formula; system; method; remark; EB(C 1s) (adsorbate-free surface E_vac = 0, calibrated to one experimental line) [eV]
α-cristobalite SiO2 (101) with silanol number αOH = 4.9 nm⁻² (single silanols); "C atom (in C8H21HfN2; bonded to 3 H and C; one of 4 alike) of the adsorbed product of the step O-Hf(NEt2)3* → O-HfH(NEt2)2* + EtN=CHMe (earlier: Hf(NEt2)4 binds at O-H and loses NEt2 as HNEt2), adsorbed at a surface density of 0.61 × 10¹⁴ per cm²"; r2SCAN ΔSCF on r2SCAN+rVV10 geometries; "its lab check passed, but had no case like this; the product may have lower forms"; 290.01